Fe2Co2PdNi in Cm was studied in LDA, where its ⟨d⟩ from the Co site to its 12 NNs equals 2.493 Å.
Within PBEsol, Y2InN3 in P-3m1 (at p = 10 GPa) is found to have an incompressibility of 215 GPa.
Within PBEsol, NbCrAlC in P-6m2 is found to have a mean atomic volume of 12.6 A^3/atom.
Within PBE, Te2MoO9 in P4/mmm (at p = 2.5 GPa) is found to have a mean atomic volume of 13.8 A^3/atom.